First-principles data

substrate-free alpha-Al2O3 film (R-3c corundum) with (0001) orientation and 7 layers of cations, 2×2 periodicity, unpassivated, Ga substituted for Al at 1 per 78 Å² cell in cation layer 1 from the surface, orientation indexed to a = 4.8 Å, b = 4.8 Å, c = 13.0 Å; r2SCAN+rVV10 (remark: not checked against measurements); mean effective coordination number of Ga: 3.0; mean bond length of Ga: 1.760 Å; mean Bader charge of Ga: 1.86 e; mean change in the bond vectors far from the dopants: 0.00 Å